First-principles data

Formula; Case; Theory; Remark; Result
CH3CH2CH3 adsorbed on Ru/Si-terminated CsCl-type RuSi(110); -; optB88-vdW//rev-vdW-DF2; the same calculation in rev-vdW-DF2 missed its lab check; "chemisorption or physisorption energy (negative if bound) -0.43 eV; ΔE_form (ref. CH4(g) and H2(g)) 0.91 eV"
NH3(ads) on C6H6-precovered Mo(110) with a C6H6 areal density of 1.7 × 10^14 cm⁻²; slab area 1.75 × 10⁻¹⁴ cm² per cell; optB88-vdW//rev-vdW-DF2; the same calculation in rev-vdW-DF2 missed its lab check on clean surfaces; chemisorption or physisorption energy (negative if bound) -0.86 eV